First-principles data

YScLu4Ta2O14 (space group C2/m) by GGA-PBEsol -> bulk modulus 177 GPa